Mg3Ga2Si3N8 [P-4], neutral Mg antisite on the Ga site (site 2 of 2), 32-atom cell | DFT-HSE06 | calculated largest eigenvalue gap in the neighborhood of the Fermi level 3.994 eV | calculated energy separation between the highest filled and lowest empty states 0.000 eV | total spin magnetic moment of the cell 1 Bohr magnetons | maximum atom-resolved spin moment 0.171 Bohr magnetons
ZrSnS3Se [P3m1], Ta substituting for Zr (site 2 of 2), 1 in 6 | HSE06+D3(BJ) (remark: doubtful) | calculated largest eigenvalue gap in the neighborhood of the Fermi level 0.614 eV | total spin magnetic moment of the cell 0.500 Bohr magnetons | maximum atom-resolved spin moment 0.143 Bohr magnetons
chalcopyrite ZnSiAs2 [I-42d], Ge substituting for Si, 1 in 8 | DFT-HSE06 | calculated largest eigenvalue gap in the neighborhood of the Fermi level 1.723 eV | calculated energy separation between the highest filled and lowest empty states 1.723 eV [measured: undoped ZnSiAs2 (chalcopyrite, I-42d): band gap 1.7 eV (298 K)]
HMnOCl [Cmc21], neutral Mn vacancy, 32-atom cell | DFT-r2SCAN | calculated largest eigenvalue gap in the neighborhood of the Fermi level 1.365 eV | calculated energy separation between the highest filled and lowest empty states 0.110 eV